Simulation summary

We ran r²SCAN+rVV10 on the reaction W(CO)5* → W(CO)4* + CO* (further dissociation; following W(CO)6 → W(CO)5* + CO*; the grafted W is bonded to four Ta of the surface) on clean (110) surface of Ta (1.23 nm² cell) (remark: the starting surface has a lower form) and found that its net charge of the reacting W atom from Bader analysis of the transition state is 1.13 e and its net charge of the reacting C atom from Bader analysis of the transition state is -0.44 e.